Simulation summary

TaVPt$_6$ in Pmm2, No. 25; DFT-PBEsol; calculated band gap: 0.0 eV
Zn$_2$Sn$_2$P$_3$Sb in C2, No. 5, substitutional Si on the Sb site (Si$_{Sb}$), substituted fraction x = 1/4; hybrid DFT (HSE06); calculated gap between filled and empty levels: 0.000 eV
HfTaNb in P3m1, No. 156, substitutional Ti on the Nb site (Ti$_{Nb}$), substituted fraction x = 1/9; MS1; density of states within about 0.4 eV of the Fermi level: 1.225 states/eV per atom
NbMnRuIr in F$\bar{4}$3m, No. 216; DFT-PBEsol (remark: without LO-TO splitting); top optical phonon: 229 cm-1
ScVAu$_4$ in P4/mmm, No. 123; PET-OMat-S (machine-learned potential) (remark: without LO-TO splitting); top optical phonon: 229 cm-1
Zr$_3$NbSi$_4$C$_8$ in Pm, No. 6, substitutional P on the C site (P$_{C}$) (site 1 of 8), substituted fraction x = 1/16; DFT-PBEsol; density of states within about 0.4 eV of the Fermi level: 0.280 states/eV per atom
AgP$_3$O$_8$ in C2/m, No. 12, substitutional Pt on the Ag site (Pt$_{Ag}$), substituted fraction x = 1/4; vdW-DF-cx; net spin moment of the cell: 1 μB; largest spin moment on one atom: 0.796 μB
ScPd7Ga2 in I4/mmm, Li substituting for Pd (4-fold site), 14.3% Li; rSCAN; density of states within about 0.4 eV of the Fermi level: 0.317 states/eV per atom